DFT results

We ran HSE on In₅Ag₃ [No. 47] and found that its calculated electronic band gap is 0.00 eV.

When PbCdRb₂Te₄ [No. 121] (cell parameters taken from Rb₂CdGeTe₄) is calculated with HSE, the calculated electronic band gap is 0.79 eV.

When MgC2 [P42/mnm] (+0.8% biaxial strain in the (001) plane) is calculated with MS2, the calculated electronic band gap is 2.98 eV.

We ran LDA on Ga₂Zn₃CdAg₂S₈ [No. 1] and found that its calculated electronic band gap is 1.27 eV.

We ran HSE on Ba₄SbTe₂Cl [No. 139] and found that its calculated electronic band gap is 1.22 eV.

When Cu₇MgS₅Se₃ [No. 156] (biaxially strained by +0.5% in the (0001) plane) is calculated with HSE, the calculated electronic band gap is 0.00 eV.

When AlCuSTe [No. 25] is calculated with vdW-DF-cx, the calculated electronic band gap is 0.46 eV.

We ran HSE on FeLuGe₂ [No. 63] (biaxially strained by -3% in the (001) plane) and found that its calculated electronic band gap is 0.00 eV.

When MoIr3Ni2 [C2/m] is calculated with GGA-PBEsol, the calculated electronic band gap is 0.00 eV.

When InMg₂SrGe [No. 107] (at 4.5 GPa) is calculated with r²SCAN, the calculated electronic band gap is 0.00 eV.

We ran DD-r2SCANH on carbon ditelluride [No. 136] and found that its calculated electronic band gap is 2.49 eV.

When IrCu6 [R-3m] (+0.5% uniaxial strain along [0001]) is calculated with GGA-PBEsol, the calculated electronic band gap is 0.00 eV.

We ran r2SCANh on Mg₆Pb₂Se₇S [No. 8] and found that its calculated electronic band gap is 1.93 eV.

When ordered Ta₀.₂₅Nb₀.₇₅Pt₂ [No. 71] is calculated with LAK, the calculated electronic band gap is 0.00 eV.

We ran LDA on Bi₂Ge₂O₇ [No. 227] and found that its calculated electronic band gap is 2.17 eV.

When Ag₄CuAu₄ [No. 121] is calculated with HSE, the calculated electronic band gap is 0.00 eV.

We ran SCAN0 on ordered Al₀.₅Ga₀.₅N [No. 156] and found that its calculated electronic band gap is 4.78 eV.

We ran r²SCAN on Co₄TaSc₃ [No. 123] (under biaxial strain of +2% in the (001) plane, other dimensions fixed) and found that its calculated electronic band gap is 0.00 eV.

When Y3Sc2GaN6 [Pmm2] is calculated with vdW-DF-cx, the calculated electronic band gap is 0.30 eV.

We ran PBEsol+DMFT on FeLuNS [No. 123] (remark: not the ground state) and found that its calculated electronic band gap is 0.89 eV.

When Rh4Cu2In2BC [I4/mmm] (+4.5% shear strain between [110] and [001]) is calculated with r²SCAN, the calculated electronic band gap is 0.00 eV.

We ran HSE on InWO₄ [No. 65] (-2% axial strain in the [010] direction) and found that its calculated electronic band gap is 0.00 eV.

We ran optPBE-vdW on Al₄In₂N₃As₃ [No. 8] and found that its calculated electronic band gap is 0.00 eV.

We ran HSE on MoWNbTa [No. 93] and found that its calculated electronic band gap is 0.00 eV.